## Ba2PdPt [P-3m1], (20-21) surface plane
r²SCAN results
work function: 2.22 eV

## Ti4C3F [P63/mmc], (0001) surface plane
r²SCAN results
work function: 4.15 eV

## Ni2PtS [I4/mmm], (001) surface
r²SCAN results
work function: 5.40 eV

## PdPtInPb [Cmcm], (131) surface plane
r²SCAN results
work function: 4.40 eV

## Tl2Zr8N7 [P-3m1], (0001) surface plane
r²SCAN+rVV10 results
work function: 4.26 eV

## Hf5Sn3 [P63/mcm], (11-20) surface
r²SCAN results
work function: 4.58 eV

## Co5Pt4 [I4/mmm], (110) surface plane
r²SCAN results
work function: 5.02 eV

## Ta2Ir5Pd [P4/mmm], (112) surface plane
r²SCAN results
work function: 5.28 eV

## α-WB, (105) surface plane
PBEsol results
work function: 5.05 eV

## IrPt3Sn4 [P-3m1], (10-10) surface plane
r²SCAN results
work function: 4.49 eV

## Mo3S3Br [R-3], (01-12) surface
r²SCAN results
work function: 4.97 eV

## ReB2-type WB2 [P63/mmc], (11-20) surface plane
r²SCAN results
work function: 4.35 eV